Compound, Space group, System, Functional, Result
La5NS4, I4/mmm, "(110) facet, film thickness 11.5 Å", r²SCAN+rVV10, density of states within about 0.2 eV of the Fermi level 0.475 states/eV per atom
MnPdNiGa, I-4m2, -, MGGAC, density of states within about 0.2 eV of the Fermi level 0.371 states/eV per atom; mean Fermi velocity 6.952 10⁵ m/s; spin polarisation near the Fermi level -1.21 %; largest spin moment on one atom 3.962 μB